crystal	space group	system	functional	remark	formation energy E_f [eV]
TaWSSe3	P3m1	neutral S-on-W antisite, 24-atom cell, from the pure elements	LDA	doubtful: it includes the strain energy of another functional's geometry	4.90
RbBiTe2	P63/mmc	neutral Bi vacancy, 32-atom cell, from the pure elements	r2SCAN+D4	doubtful	4.07
ordered Si₀.₅Ge₀.₅	No. 8	neutral silicon self-interstitial (Siᵢ), supercell of 36 atoms, under silicon-rich conditions	GGA-PBE	doubtful	3.35
Ba2FeNbO6	P4/mmm	neutral Ba vacancy, 30-atom cell, from the pure elements	r²SCAN	not the ground state; doubtful: it includes the strain energy of another functional's geometry	7.01